Task: estimate the hybrid DFT (HSE06) result for Pb3O2(SO4) (Cmcm).
Answer: electronic permittivity 3.76, refractive index 1.94, birefringence 0.068, reflectance below the gap 0.102 and electronic polarisability 20.0 Å³ per formula unit